Computed values

Crystal	Symmetry	System	Theory	Remark	Substitution energy E_sub [eV]
Hf3Zr4N7	P-1, triclinic	nitrogen-site oxygen (next to 6 Zr), substitution level 1/14	GGA-PBE	-	-1.38
ZrWMo2Si4	Pmm2, orthorhombic	tungsten-site tantalum, substitution level 1/4	GGA-PBE	-	-0.51
L10 PdAu	-	palladium-site lithium, substitution level 1/16	r²SCAN	doubtful: it includes the strain energy of another functional's geometry	-1.37
WMoS3Se	Pm	Br substituting for Se (next to 2 Mo and 1 W), 1 in 4	rev-vdW-DF2	doubtful: it includes the strain energy of another functional's geometry	0.99
Ba2TaSnO6	P4/mmm, tetragonal	tantalum-site niobium, substitution level 1/4	PET-OMAD-S (machine-learned potential)	-	0.30
CsKAgScCl6	F-43m, cubic	silver-site magnesium, substitution level 1/4	GGA-PBE	-	-1.15
romarchite (SnO)	-	oxygen-site fluorine, substitution level 1/16	rVV10	-	-0.06
SnPtSe4	P2/m, monoclinic	selenium-site arsenic (next to 1 Pt and 2 Sn), substitution level 1/16	PET-OMat-S (machine-learned potential)	doubtful: it includes the strain energy of another functional's geometry	1.03
ordered SnS1.5Se0.5	Ima2, orthorhombic	tin-site aluminum (next to 5 S and 1 Se), substitution level 1/8	SevenNet-l3i5 (machine-learned potential)	-	-1.03
C	Fd-3m	O substituting for C, 1 in 54	SevenNet-l3i5 (machine-learned potential)	-	1.35
CaF2-type CoSi2	-	silicon-site aluminum, substitution level 1/16	LDA	doubtful: it includes the strain energy of another functional's geometry	0.18
SnCSi6	R3m, rhombohedral	carbon-site antimony, substitution level 1/4	LAK	doubtful: it includes the strain energy of another functional's geometry	-1.41
ThWB4	Cmmm, orthorhombic	tungsten-site iron, substitution level 1/4	r²SCAN	-	0.45
ordered MoS1.5Te0.5	P3m1, trigonal	tellurium-site bismuth, substitution level 1/4	SevenNet-l3i5+D3(BJ) (machine-learned potential)	-	0.55
ordered Ge1.5Si1.5N4	Pm, monoclinic	nitrogen-site carbon (site 3 of 8), substitution level 1/16	GGA-PBEsol	-	3.62
HfSnS4	P-3m1, trigonal	tin-site vanadium, substitution level 1/4	PET-OMat-S+D3(BJ) (machine-learned potential)	-	-0.48